Simulation summary

compound  system  functional  remark  result
antiparallel PtSe2 homobilayer with the stacking sequence AbC CbA  stacking listed bottom to top, anions in uppercase  DFT-LDA  not checked against measurements  total energy relative to the AbC AcB stacking 141.79 meV per unit cell; interlayer distance between facing atomic planes 3.707 Å
an antiparallel bilayer of HfS2 midway between AbC AcB and AbC BaC stacking  at +4% biaxial strain, sites lettered from the bottom, anions in capitals  HSE06-D3(BJ) on r2SCAN+rVV10 geometries  not checked against measurements; sensitive to the layer spacing, which this method didn't relax  total energy relative to the AbC AcB stacking 19.68 meV per unit cell
antiparallel bilayer of PtSe2 on HfSe2 in AbC CbA stacking  stacking listed bottom to top, anions in uppercase, layers strained to a common in-plane lattice constant  HSE06-D3(BJ) on r2SCAN+rVV10 geometries  not checked against measurements; sensitive to the layer spacing, which this method didn't relax  total energy relative to the AbC AcB stacking 147.58 meV per unit cell
an antiparallel bilayer of SnSe2 midway between AbC AcB and AbC BaC stacking  sites lettered from the bottom, anions in capitals  DFT-LDA  not checked against measurements  total energy relative to the AbC AcB stacking 31.92 meV per unit cell; interlayer distance between facing atomic planes 2.893 Å
an antiparallel bilayer of PtS2 midway between AbC AcB and AbC BaC stacking  at -2% biaxial strain, sites lettered from the bottom, anions in capitals  rev-vdW-DF2  not checked against measurements; sensitive to the choice of valence shells  total energy relative to the AbC AcB stacking 22.27 meV per unit cell; interlayer distance between facing atomic planes 3.007 Å